Computed values

compound & space group & case & method & remark & result \\
\hline
a-InGaZnO (In:Ga:Zn = 2:1:2) & - & O atom (neighbours Zn at 1.93 Å (which has 5 O), Zn at 1.95 Å (4 O), Zn at 1.97 Å (4 O)), defect-free, melt-quenched sample 4 & r²SCAN & not checked against measurements; a learned potential made the glass & initial-state O 1s binding-energy shift (relative to its element's mean in the defect-free film) 0.10 eV \\
the reaction CH3O* → CH3* + O* on N-terminated ε-TaN(10-11) & - & - & harmonic transition-state theory on r2SCAN+rVV10//rev-vdW-DF2 & the same calculation in rev-vdW-DF2 missed its lab check on barriers & log10 of the forward rate constant in s⁻¹ (200 °C) -0.7; log10 of the forward rate constant in s⁻¹ (300 °C) 1.7; log10 of the forward rate constant in s⁻¹ (400 °C) 3.4; log10 of the backward rate constant in s⁻¹ (300 °C, per site at unit coverages) -13.5 \\
a-Ga-Zn-O (cation ratio Ga:Zn = 1:5) & - & Zn atom (neighbours O at 1.89, 1.91 and 1.92 Å; H at 1.83 Å; nearest metal Zn at 2.69 Å; 1.83 Å from the defect) at interstitial H (charge 0; as H on metal; nearest metals Zn at 1.8 Å, Zn at 1.8 Å, Zn at 2.6 Å, Zn at 2.7 Å and Zn at 3.1 Å) & LAK on r2SCAN geometries & a learned potential made the glass; the structure isn't a minimum in HSE06; the isotropic part lacks core polarization; this form is never the stable one in HSE06 & isotropic ⁶⁷Zn hyperfine coupling -32.4 MHz; principal ⁶⁷Zn hyperfine value (smallest in size) -19.3 MHz; principal ⁶⁷Zn hyperfine value (middle in size) -36.6 MHz; principal ⁶⁷Zn hyperfine value (largest in size) -41.4 MHz \\
TaLiO3 & R3c & LiNbO3 structure, under uniaxial tensile stress along [10-10] & r²SCAN & - & stiffness of the softest long-wavelength acoustic wave (at 8.8% tensile strain) 32.1 GPa \\
isolated Au adatom at the A-type step (square microfacet) of Cu(111) & - & - & PBEsol & the same calculation in r2SCAN+rVV10 missed its lab check on barriers & hopping barrier on the upper terrace 0.066 eV; hopping barrier along the step's foot 0.323 eV; barrier for descending the step by a hop, from its upper edge 0.502 eV; Ehrlich-Schwoebel barrier by a hop (descent saddle less terrace saddle) 0.372 eV; barrier for descending the step by exchange, from its upper edge 0.339 eV; Ehrlich-Schwoebel barrier by exchange (descent saddle less terrace saddle) 0.209 eV \\
Si & - & C_i–C_i complex, charge -1, C2h symmetry, local vibrational mode: the 2nd highest of 5, shared by the defect's C and C & r²SCAN & - & isotope shift of the harmonic wavenumber (¹³C in place of ¹²C at both of the defect's C) -34.6 cm-1; isotope shift of the harmonic wavenumber (³⁰Si in place of ²⁸Si at a Si 1.78 Å from the defect's C) -2.7 cm-1 \\
single Ir adatom on free-standing pristine monolayer 1H-MoS2 under 2% biaxial tensile strain & - & - & RPBE on r2SCAN+rVV10 geometries & the same calculation in r2SCAN+rVV10 missed its lab check & binding energy (at its deepest site, against the free atom, positive if bound) 2.56 eV; energy relative to the free atom (at the transition state for passing through) -0.21 eV \\
Al(CH3CH(CH2)CH3)Cl2 fragment on the aluminum-terminated Al3Ta(110) surface & - & - & rev-vdW-DF2 & this method missed its lab check & adsorption energy (negative if bound) -2.16 eV; formation energy (against Al(s), CH4(g), HCl(g) and H2(g)) -1.78 eV \\
rutile TiO2 & P42/mnm & interstitial Cu & HSE06 & a lower state may be missing; this method missed its lab check on levels & emission width at 300 K (electron capture at charge +3) 0.66 eV \\
TiSi2 & Cmcm & Ni_Si, Si site, Wyckoff 4c, nearest neighbor Si, dNN = 2.38 Å & RPBE + defect scattering theory & not checked against measurements & residual resistivity in the dilute limit (averaged over directions) 47.5 μΩ cm per at.% \\
CdS & P63mc & (10-10) IDB*, after a lateral shift from the ideal structure, 2% in-plane biaxial compressive strain & HSE06 on r2SCAN geometries & not checked against measurements & fault energy 112 mJ/m² \\
reaction Si(CH3)2(OC(CF3)(CHC(CF3)(O)))* → hfac* + Si(CH3)2* on Ru(0001) & - & hfac: hexafluoroacetylacetonate & harmonic transition-state theory on rev-vdW-DF2 & this method missed its lab check on barriers & log10 of the forward rate constant in s⁻¹ (200 °C) 8.9; log10 of the forward rate constant in s⁻¹ (300 °C) 9.7; log10 of the forward rate constant in s⁻¹ (400 °C) 10.2; log10 of the backward rate constant in s⁻¹ (300 °C, per site at unit coverages) 9.3 \\
InGaZnO4 quenched into the amorphous state at 270 K ps⁻¹ & - & In atom (with a share of the trapped electrons; neighbours O at 2.12, 2.23, 2.38 and 2.51 Å; nearest metal Zn at 2.80 Å; 2.46 Å from the defect) at interstitial H (charge -1; as a hydroxyl; nearest metals Ga at 2.4 Å, In at 2.5 Å, Zn at 2.6 Å, In at 2.7 Å and Zn at 2.7 Å) & r2SCAN ΔSCF & not checked against measurements; a learned potential made the glass; it may ionize in a larger cell; metals trap two of the electrons, and in HSE06 such forms are almost never as stable as charge +1; includes a lasting rearrangement of the glass; without the cell's charged background, about 0.2 eV higher per unit of positive charge & core-level In 3d binding-energy shift (relative to its element's mean in the defect-free film) -0.63 eV \\
bare Rh(111) surface & - & C atom (in CH3; bonded to 3 H, and to 3 Rh of the surface) of reacted GaMe3 (split into CH3Ga (on Rh) and 2 × CH3 (on Rh)), adsorbed at an areal density of 1.01/nm² & PBEsol ΔSCF on r2SCAN+rVV10 geometries & not checked against measurements; other products may be lower & core-level C 1s binding-energy shift (relative to C bonded to 3 H and Ga in gaseous GaMe3, after adding the adsorbate-free surface's work function) -0.19 eV \\
AlAs & - & B_i & DD-RSH-CAM & a lower state may be missing; the guest may have taken a host atom's site; this method missed its lab check & transition level above valence band (+3/+1) 0.58 eV; transition level below conduction band (+3/+1) 1.65 eV \\
substrate-free Hf0.5Zr0.5O2 film 6 cation layers thick, cut parallel to the (001) plane of the tetragonal P42/nmc crystal & - & indexed with a = 3.6 Å, b = 3.6 Å, c = 5.2 Å, alternating Hf/Zr layers, coverage of 1 HF per 26 Å² surface cell on each side & r2SCAN+rVV10 & not checked against measurements; the film left that phase as it relaxed, and what it became depends on the search; sensitive to the arrangement of H & magnitude of the difference between its faces' vacuum levels 0.00 eV \\